Calculated properties

| Compound | Symmetry | Theory | Remark | Formation enthalpy [eV per atom] |
|---|---|---|---|---|
| Cd3Pb4TeS2Se4 | #8 | MS-B86bl | doubtful: it includes the strain energy of another functional's geometry | -0.40 |